{"compound": "TaN(10-10) [P-62m] grown on SnO2(100)", "method": "r²SCAN+rVV10", "shortest interatomic distance across the interface [angstrom]": 1.94, "interface dipole potential step ΔV [eV]": -1.25}
{"compound": "TaAs(001) grown on Sr3BiN(100)", "method": "r²SCAN+rVV10", "shortest interatomic distance across the interface [angstrom]": 1.86}
{"compound": "NbAs(001) grown on Cu3TaSe4(100)", "method": "r²SCAN+rVV10", "shortest interatomic distance across the interface [angstrom]": 3.36, "interface dipole potential step ΔV [eV]": 0.06}
{"compound": "SiC2N4(110) grown on K3AuO(110)", "method": "r²SCAN+rVV10", "shortest interatomic distance across the interface [angstrom]": 1.30}
{"compound": "NbP(001) grown on Fe(110)", "method": "r²SCAN+rVV10", "remark": "the work of separation and contact potential missed their lab checks", "shortest interatomic distance across the interface [angstrom]": 2.23, "work function difference (film minus the substrate) [eV]": -0.40}
{"compound": "Cu3TaSe4(110) grown on SiC2N4(110)", "method": "r²SCAN+rVV10", "shortest interatomic distance across the interface [angstrom]": 1.93}
{"compound": "WN(10-10) grown on MgIn2S4(100)", "method": "r²SCAN+rVV10", "shortest interatomic distance across the interface [angstrom]": 2.09, "interface dipole potential step ΔV [eV]": 0.08}
{"compound": "P21/m MoTe2(001) on P-62m TaN(11-20)", "method": "r²SCAN+rVV10", "remark": "this method missed its lab check", "shortest interatomic distance across the interface [angstrom]": 3.29, "work function difference (film minus the substrate) [eV]": -0.33}
{"compound": "P-62m Pd2Si(10-10) on Imm2 SrSi6N8(100)", "method": "r²SCAN+rVV10", "shortest interatomic distance across the interface [angstrom]": 1.72, "interface dipole potential step ΔV [eV]": -0.29}
{"compound": "GeAsSe(001) grown on SiO2(110) [I-42d]", "method": "r²SCAN+rVV10", "shortest interatomic distance across the interface [angstrom]": 3.13, "interface dipole potential step ΔV [eV]": 0.02}
{"compound": "Fm-3m TbTe(100) on 4H SiC(0001)A", "method": "r²SCAN+rVV10", "shortest interatomic distance across the interface [angstrom]": 2.17, "interface dipole potential step ΔV [eV]": -2.74}
{"compound": "MgAl2O4(111) grown on trigonal GeO2(10-10)", "method": "r²SCAN+rVV10", "shortest interatomic distance across the interface [angstrom]": 1.78}